First-principles data

crystal, method, remark, result
PdS2(001) covered by tetragonal HfO2(001), r2SCAN+rVV10 with HSE06 band edges, -, valence band discontinuity ΔEv (positive if higher in HfO2) -3.56 eV; conduction band discontinuity ΔEc (positive if higher in HfO2) 1.83 eV
1L-PtSeTe/1L-SnS2, r2SCAN+rVV10 with HSE06 band edges, "unreliable, as it has next to no gap; this method failed a lab check: barrier for holes", valence band discontinuity ΔEv (positive if higher in SnS2) -2.275 eV
I-42d SiO2(100) on Im-3 IrAs3(110), r2SCAN+rVV10 with HSE06 band edges, -, valence band discontinuity ΔEv (positive if higher in SiO2) -4.91 eV; conduction band discontinuity ΔEc (positive if higher in SiO2) 2.19 eV
TiC(100)/Lu2Si2O7(110) interface, r2SCAN+rVV10, this method failed a lab check: work of separation, separation work 0.97 J/m^2
"ZnSnP2(110) covered by BeTe(110), coincidence cell 3", r2SCAN+rVV10, this method missed its lab check, valence band discontinuity ΔEv (positive if higher in BeTe) 0.01 eV; conduction band discontinuity ΔEc (positive if higher in BeTe) 0.75 eV
β-Al0.25Ga1.75O3/β-Ga2O3 on β-AlGaO3(001), a dielectric-dependent hybrid + spin-orbit coupling, -, conduction band discontinuity ΔEc (positive if higher in β-Ga2O3) -0.199 eV; calculated energy gap of β-Al0.25Ga1.75O3 5.453 eV; calculated energy gap of β-Ga2O3 5.256 eV
Ta3B4/CdZnTe2(001) Schottky contact, r²SCAN, -, γ_int 1.49 J/m^2
ThSe(100)/TaRu(101) interface, r2SCAN+rVV10, -, separation work 2.31 J/m^2; shortest nearest-neighbour distance across the interface 2.67 Å; ΔΦ (ThSe relative to TaRu) -2.05 eV